(010) monoclinic NbCrCa2O6 surface in P2_1/c, 5.5 Å slab by DFT-HSE06 (remark: not the ground state) → mean distance to the nearest neighbour 1.948 Å, distance between the film's outermost nuclei 4.901 Å, shortest distance between two atoms 1.806 Å
(010) monoclinic SnZrSr2O6 surface in P2_1/c, 8.7 Å slab by DFT-HSE06 → mean distance to the nearest neighbour 2.100 Å, distance between the film's outermost nuclei 7.684 Å, shortest distance between two atoms 1.911 Å
(010) orthorhombic FeCo surface in Cmme, 7.9 Å slab by DFT-PBEsol → mean distance to the nearest neighbour 2.378 Å, distance between the film's outermost nuclei 6.003 Å, shortest distance between two atoms 2.351 Å
Sn2HgBi2 in P-1, (001) surface, 11.5 Å film by DFT-PBEsol → mean distance to the nearest neighbour 3.005 Å, distance between the film's outermost nuclei 10.17 Å, shortest distance between two atoms 2.936 Å
(110) orthorhombic Al8Cu2Co3 surface in Cmmm, 19.6 Å slab by DFT-r2SCAN → mean distance to the nearest neighbour 2.410 Å, distance between the film's outermost nuclei 17.97 Å, shortest distance between two atoms 2.324 Å
(100) tetragonal VO surface in P4/nmm, 4.2 Å slab by DFT-r2SCAN → mean distance to the nearest neighbour 1.860 Å, distance between the film's outermost nuclei 2.791 Å, shortest distance between two atoms 1.833 Å
(010) orthorhombic Al5PAsSb3 surface in Imm2, 4.2 Å slab by DFT-HSE06 → mean distance to the nearest neighbour 2.482 Å, distance between the film's outermost nuclei 3.512 Å, shortest distance between two atoms 2.281 Å
(100) tetragonal Al2CaTe4 surface in I422, 16.0 Å slab by DFT-HSE06 → mean distance to the nearest neighbour 2.724 Å, distance between the film's outermost nuclei 15.32 Å, shortest distance between two atoms 2.612 Å